{"formula": "uncovered (110) face of molybdenum", "case": "Cl atom (bonded to W, and to 3 Mo of the surface; one of 2 alike) of intact adsorbed WCl5, 0.89 nm⁻² coverage", "xc": "r²SCAN on r²SCAN+rVV10 geometries", "remark": "at best metastable, as a reacted form is lower", "net Bader charge of the chlorine atom in the ground state [e]": -0.62, "Bader charge of Cl with the core hole (hole charge included) [e]": -0.10, "Bader electron gain ΔN of the adsorbate in response to core ionization (overestimates the transferred charge)": 0.64}
{"formula": "Si(111) surface with each outermost Si atom capped by one H atom", "case": "Cl atom (in ClOS; bonded to S) of reacted SOCl2 (split into ClOS (on Si) and Cl (on Si)), 0.87 nm⁻² coverage", "xc": "r²SCAN on r²SCAN+rVV10 geometries", "remark": "other products may be lower; less sure, as electrons probably drifted into a level that the hole pulls down", "Bader charge of Cl with the core hole (hole charge included) [e]": 0.23, "Bader electron gain ΔN of the adsorbate in response to core ionization (overestimates the transferred charge)": 0.24}
{"formula": "pristine InP (110) facet", "case": "Cl atom (in Cl2HSi; bonded to Si; one of 2 alike) of reacted SiHCl3 (split into Cl2HSi (on P) and Cl (on In)), 0.68 nm⁻² coverage", "xc": "r²SCAN on r²SCAN+rVV10 geometries", "remark": "other products may be lower", "net Bader charge of the chlorine atom in the ground state [e]": -0.75, "Bader charge of Cl with the core hole (hole charge included) [e]": -0.03, "Bader electron gain ΔN of the adsorbate in response to core ionization (overestimates the transferred charge)": 0.35}
{"formula": "uncovered (0001) face of ruthenium", "case": "Cl atom (bonded to P) of intact adsorbed PCl3, 0.99 nm⁻² coverage", "xc": "r²SCAN on r²SCAN+rVV10 geometries", "remark": "at best metastable, as a reacted form is lower", "net Bader charge of the chlorine atom in the ground state [e]": -0.52, "Bader charge of Cl with the core hole (hole charge included) [e]": 0.03, "Bader electron gain ΔN of the adsorbate in response to core ionization (overestimates the transferred charge)": 0.83}